compound & method & shortest bond from adsorbate O to surface Ti [Å] & C-H bond length within the adsorbate [Å] & C-O bond length within the adsorbate [Å] & O-H bond length within the adsorbate [Å] \\
\hline
CH$_{3}$OH/C54-TiSi$_{2}$(131) (Si/Ti-terminated, axis convention a < b < c) & rev-vdW-DF2 & 2.12 & 1.10 & 1.45 & 0.98 \\